Calculated properties

a mean-field microkinetic model on optB88-vdW//rev-vdW-DF2 (worse than guessing on published processes) predicts that two-step iridium thermal ALD on an Ir(111) substrate with an Ir(hfacac)(CO)2–H2O pulse sequence (doses: 10 Pa for 2 s then 100 Pa for 10 s, with 5 s purges, hfac: hexafluoroacetylacetonate) (remark: this model missed its lab check; the model has no sink for the precursor's carbon, so any that stays limits growth; self-limited growth, with solid C favoured; not yet steady) has a net per-cycle Ir growth at 200 °C of 0.75 atoms/nm².